a-SiO2 with 4.1 F/nm², ligand transfer F* + SOCl2 → Cl* + SOFCl, which hands Cl to a top Si atom (originally bonded to 3 O and 1 F), 1.45 nm² slab cell by transition-state theory on RPBE//r2SCAN+rVV10 (remark: r2SCAN+rVV10 missed its lab check on barriers; one patch of a glass that a learned potential made; the surface is metastable, as it has a lower form) -> log10(rate/s⁻¹) per free site, from the gas at 1 Torr and 150 °C -29.3, log10(rate/s⁻¹) per free site, from the gas at 1 Torr and 250 °C -23.5, log10(rate/s⁻¹) per free site, from the gas at 1 Torr and 350 °C -19.5
Si(110) surface with each topmost Si atom bonded to one H atom, etch step (*Si)(*SiH)2SiBr + H2O(g) → (*Si)(*SiH)SiBr(OH) + *SiH2 (H2O breaking the Si-Si chain bond), A_cell = 1.25 nm² by transition-state theory on RPBE//r2SCAN+rVV10 (remark: r2SCAN+rVV10 missed its lab check on barriers) -> log10(r/s⁻¹) for barrier crossing per vacant site from the gas at 1 Torr and 25 °C -40.6, log10(r/s⁻¹) for barrier crossing per vacant site from the gas at 1 Torr and 250 °C -22.2, log10(r/s⁻¹) for barrier crossing per vacant site from the gas at 1 Torr and 600 °C -12.2